Computed values

Task: estimate the DFT-r2SCAN result for Ba2MoSnAs4 (Cm, #8).
Answer: net moment 0.00 μB per atom

Q: What does DFT-r2SCAN give for P2O5 (Fdd2)?
A: The energy of formation is -2.11 eV per atom.
Experimentally, it has a formation enthalpy of -3096 kJ/mol for P4O10 (orthorhombic, 298 K).

Task: estimate the rev-vdW-DF2 result for AuPS4 (P-1).
Answer: computed least direct gap's slope with the logarithm of the volume -0.73 eV

Q: What does r2SCAN+rVV10 give for CuSe2 (R-3m, #166) (spin-paired calculation)?
A: The computed band gap is 0.00 eV.
When CuSe2 (phase not stated) is measured, the band gap is 0 eV (a metal, no gap).